Crystal; Symmetry; Case; Method; Remark; Only stable charge state [e]
wurtzite GaN; P63mc; Be on Ga's site next to Sn on Ga's site; HSE; shallow levels aren't counted; 0